At the B3LYP-D4/C-PCM with 12 explicit outer waters level, [Co(C2H8N2)2(H2O)2]2+ in water (octahedral, quartet, ligand bound by 4 amine N; ligand, in any protonation state: ethylenediamine) shows an average bond distance between Co and the amine N of the ligand of 2.171 Å, a mean Co–O(aqua) distance of 2.189 Å, a no. of H-bonds donated to outer H₂O of 6 and a count of accepted hydrogen bonds from outer-sphere water of 2.